free-standing HfO2 slab (parent phase: polar orthorhombic Pca21, orientation: (111), cation layers: 3), polar axis c, with 4 H2O taken up on each face per 45 Å² cell by r2SCAN+rVV10 (remark: not checked against measurements) → mean metal–OH distance for OH bonded to 2 metal atoms at the positive polar face 2.18 Å, ⟨q_Bader⟩ for OH coordinated by 2 cations on the positive polar face -0.71 e, mean metal–OH distance for OH bonded to 3 metal atoms at the positive polar face 2.28 Å, ⟨q_Bader⟩ for OH coordinated by 3 cations on the positive polar face -0.69 e, mean bond distance of H2O with 1 neighboring cation at the surface with positive polarization charge 2.41 Å, average Bader charge qB of H2O attached to 1 cation on the positively polarised face -0.01 e
free-standing ZrO2 slab (parent phase: polar orthorhombic Pca21, orientation: (111), cation layers: 6), polar axis c, 1×2 cell, with 2 × (OH⁻ added on the positive face and H⁺ added on the negative face) per 92 Å² cell by r2SCAN+rVV10 (remark: not checked against measurements) → average cation–OH bond length for 2-fold coordinated OH on the negative polar surface 2.22 Å, average Bader charge qB of OH bridging 2 cations on the negatively polarised face -0.71 e